tetragonal magnesium zinc oxide Mg5ZnO6 in No. 115, (110) surface plane, 4.0 Å thin film by LDA (remark: doubtful: it includes the strain energy of another functional's geometry) => surface energy per unit area 1.29 J/m2
trigonal Pt8Ag intermetallic in No. 162, (0001) surface plane, 20.4 Å thin film by r2SCAN => surface energy per unit area 1.58 J/m2
SrHfPd2 in P4/mmm, (110) surface, 4.8 Å film by PBEsol => surface energy per unit area 0.97 J/m2
rhombohedral BaPt3 intermetallic in No. 166, (10-10) surface plane, 6.6 Å thin film by PET-OMat-S (machine-learned potential) => surface energy per unit area 1.31 J/m2
tetragonal rhodium cobalt phosphide RhCoP in No. 129, (101) surface plane, 9.0 Å thin film by r2SCAN => surface energy per unit area 1.97 J/m2
orthorhombic ZrNb2Mo2 intermetallic in No. 63, (001) surface plane, 7.0 Å thin film by HSE06 (remark: doubtful: it includes the strain energy of another functional's geometry) => surface energy per unit area 2.40 J/m2
V5Si3 in I4/mcm, (101) surface, 4.2 Å film by PET-OMAD-S (machine-learned potential) => surface energy per unit area 2.47 J/m2
Co4ZnGa3 in R-3m, (11-20) surface, 10.0 Å film by HSE06 (remark: doubtful: it includes the strain energy of another functional's geometry) => surface energy per unit area 2.07 J/m2
KNbO3 in R-3, (10-11) surface, 9.1 Å film by r2SCAN => surface energy per unit area 0.48 J/m2
In3Ga2PSb4 in R3m, (11-20) surface, 6.6 Å film by r2SCAN => surface energy per unit area 0.43 J/m2
epsilon-Ti2N in P42/mnm, (101) surface, 5.1 Å film by SevenNet-l3i5 (machine-learned potential) => surface energy per unit area 1.71 J/m2
orthorhombic Y6Rh5Ga intermetallic in No. 71, (001) surface plane, 14.5 Å thin film by PBEsol => surface energy per unit area 1.32 J/m2
LuAuSi in P-6m2, (11-20) surface, 8.5 Å film by PBEsol => surface energy per unit area 1.62 J/m2
monoclinic lead tin sulfide Pb4SnS5 in No. 12, (100) surface plane, 12.0 Å thin film by r2SCAN => surface energy per unit area 0.34 J/m2
orthorhombic Li2SrAsH in No. 63, (100) surface plane, 6.3 Å thin film by SCAN (remark: doubtful: it includes the strain energy of another functional's geometry) => surface energy per unit area 0.75 J/m2
orthorhombic ZrTiAs2Te2 in No. 44, (100) surface plane, 7.2 Å thin film by LDA (remark: doubtful: it includes the strain energy of another functional's geometry) => surface energy per unit area 1.32 J/m2
tetragonal HfNbMn2 intermetallic in No. 123, (110) surface plane, 8.7 Å thin film by LDA (remark: doubtful: it includes the strain energy of another functional's geometry) => surface energy per unit area 2.81 J/m2
monoclinic Pt2Pd3Zn2 intermetallic in No. 12, (100) surface plane, 13.1 Å thin film by r²SCAN+SOC (remark: doubtful: it includes the strain energy of another functional's geometry) => surface energy per unit area 1.80 J/m2
tetragonal NbIr intermetallic in No. 123, (101) surface plane, 11.4 Å thin film by r²SCAN+SOC (remark: doubtful: it includes the strain energy of another functional's geometry) => surface energy per unit area 2.28 J/m2
monoclinic KHO in No. 14, (010) surface plane, 9.8 Å thin film by r²SCAN+rVV10 => surface energy per unit area 0.49 J/m2
Ga2Si2O7 in C2/m, (110) surface, 14.5 Å film by PBEsol => surface energy per unit area 0.74 J/m2
tetragonal CuInSn2 intermetallic in No. 123, (110) surface plane, 9.1 Å thin film by PET-OMat-S (machine-learned potential) => surface energy per unit area 0.34 J/m2
tetragonal strontium copper arsenide SrCu2As2 in No. 129, (100) surface plane, 8.5 Å thin film by r²SCAN+SOC (remark: doubtful: it includes the strain energy of another functional's geometry) => surface energy per unit area 0.80 J/m2
monoclinic AuTe2Cl in No. 8, (010) surface plane, 8.0 Å thin film by vdW-DF2 (remark: doubtful: it includes the strain energy of another functional's geometry) => surface energy per unit area 0.29 J/m2
tetragonal Hf5CoZn4 intermetallic in No. 123, (110) surface plane, 6.8 Å thin film by r²SCAN+rVV10 (remark: doubtful: it includes the strain energy of another functional's geometry) => surface energy per unit area 2.12 J/m2
cubic LaScAgGa intermetallic in No. 216, (110) surface plane, 7.6 Å thin film by HSE06 (remark: doubtful: it includes the strain energy of another functional's geometry) => surface energy per unit area 1.01 J/m2
UBC in Cmcm, (100) surface, 5.4 Å film by HSE06 (remark: doubtful: it includes the strain energy of another functional's geometry) => surface energy per unit area 2.96 J/m2
hexagonal scandium tin silicide Sc6Sn2Si in No. 189, (10-10) surface plane, 13.3 Å thin film by PET-OMAD-S (machine-learned potential) => surface energy per unit area 1.30 J/m2
NaAgIn2Te4 in I-42m, (100) surface, 9.6 Å film by PET-OMat-S (machine-learned potential) => surface energy per unit area 0.43 J/m2
tetragonal rubidium copper gold chloride Rb2CuAuCl6 in No. 139, (100) surface plane, 14.0 Å thin film by HSE06 => surface energy per unit area 0.09 J/m2
tetragonal TaRuAu intermetallic in No. 107, (110) surface plane, 11.7 Å thin film by LDA (remark: doubtful: it includes the strain energy of another functional's geometry) => surface energy per unit area 2.23 J/m2
Zr2TiN in P63/mmc, (11-20) surface, 7.9 Å film by PET-OMat-S (machine-learned potential) => surface energy per unit area 1.74 J/m2